HSE06@PBE run on SrBa3Te4 (Pm-3m) finished: calculated band gap = 2.18 eV
HSE06@PBE run on HgNa2O2 (I4/mmm) finished: calculated band gap = 3.11 eV
HSE06@PBE run on tetragonal PtS, under 2.5 GPa finished: calculated band gap = 1.56 eV [expt.: PtS (P42/mmc) at ambient pressure: optical gap = 0.8 eV (300 K, direct)]
PBEsol run on Ruddlesden-Popper SnBa2O4 finished: calculated band gap = 2.76 eV
B3LYP run on zinc-blende SiGe (F-43m), under biaxial strain of -2.4% in the (001) plane finished: calculated band gap = 1.51 eV [expt.: Si0.5Ge0.5 (alloy, amorphous): optical gap = 1.45 eV (film, hydrogenated a-Si,Ge:H, about 50 at.% Ge, glow discharge, Tauc plot)]
GW (G0W0@PBE) run on Al2PSb (P3m1) finished: calculated band gap = 0.86 eV
r2SCAN run on PbAu3 (Pm-3m) finished: calculated band gap = 0.00 eV
GW (G0W0@PBE) run on zinc-blende ZnO, under uniaxial strain of -4.5% in the [111] direction, other dimensions fixed finished: calculated band gap = 1.88 eV [expt.: unstrained ZnO (zinc blende, F-43m): band gap = 3.27 eV]